Q: What does harmonic transition-state theory on optB88-vdW//rev-vdW-DF2 give for the reaction Ru(cymene)(chd)* → Ru(cymene)* + chd* on Ru(0001) precovered with 7.5 O per nm² (1.59 nm² cell, chd: 1,3-cyclohexadiene, cymene: p-cymene) (remark: the same calculation in rev-vdW-DF2 missed its lab check on clean surfaces' barriers; the path may rise further; only an estimate, as no saddle converged; may be too fast, as any rise to the separated fragments isn't counted)?
A: The log10 of the reactive uptake coefficient at 300 °C, excluding site blocking by the layer is -0.6.